* CdGa4As4Se [Cm]: DFT-HSE06 cell volume per atom 23.9 A^3/atom